With r2SCAN+rVV10, we obtain for La2GeSe [Pmmn] a formation energy of -1.68 eV per atom.
Calculations on triclinic RbPuGeS4 [P-1, no. 2] with r2SCAN+rVV10 yield an average Bader volume per Rb atom of 28.2 Å³, an average Bader volume per Pu atom of 20.5 Å³, an average Bader volume per Ge atom of 12.2 Å³ and an average Bader volume per S atom of 31.0 Å³.
With r2SCAN meta-GGA, we obtain for Sc2Pt12Ge7 [P-6] a ⟨q_Bader⟩(Sc) of 1.72 e, a ⟨q_Bader⟩(Pt) of -0.65 e and a ⟨q_Bader⟩(Ge) of 0.62 e.
Calculations on tetragonal Pd5SnGe [P4/mmm, no. 123] with r2SCAN meta-GGA yield an average volume per atom of 16.1 Å^3/atom.